First-principles data

transition-state theory on HSE06-D3(BJ)//r2SCAN+rVV10 run on a-Al₂O₃ (7.2 OH/nm²), reaction MoCl5 → MoCl5* (between the inhibitors) at a full inhibitor layer of bis(dimethylamino)dimethylsilane (bound by SiMe2(NMe2)2 + H* → SiC4H12N* + C2H7N; 1.8 per nm²), 1.11 nm² slab cell, gas phase at 10 Pa (remark: not checked against measurements; from a constrained structure, not a true saddle; its electronic state is in doubt; one patch of a glass that a learned potential made; the product can fall back, so it assumes a further step that takes 1 s; the slab has a lower form; the top may be a constrained point on the way into the layer; with estimated vibrations) finished: log₁₀ of the net reaction rate per surface site (s⁻¹) at 400 °C, side reactions ignored = 1.4, log₁₀ of the net reaction rate per surface site (s⁻¹) at 550 °C, side reactions ignored = -1.4
transition-state theory on r2SCAN+rVV10 run on clean Cu(111), tricarbonyl(trimethylenemethane)ruthenium adsorbed on a full inhibitor layer of 1-hexene (bound by BuCHCH2 → C6H11* + ½ H2; 2.7 per nm²), supercell area of 1.48 nm² (remark: not checked against measurements; with estimated vibrations) finished: activation energy of non-dissociative desorption at 250 °C (Arrhenius) = 0.64 eV, base-10 logarithm of the Arrhenius A factor for non-dissociative desorption in s⁻¹ at 250 °C = 17.6, base-10 logarithm of the rate constant for desorption of the intact molecule in s⁻¹ at 150 °C = 9.9, base-10 logarithm of the rate constant for desorption of the intact molecule in s⁻¹ at 250 °C = 11.4, base-10 logarithm of the rate constant for desorption of the intact molecule in s⁻¹ at 350 °C = 12.4